First-principles data

Sn2PbCdS4 in P4/mmm by BLYP (remark: doubtful: the cell and its end members may not have kept one structure) -> ΔE_mix vs. Pm-3m Sn3CdS4 and Pm-3m Pb3CdS4 1.851 meV/atom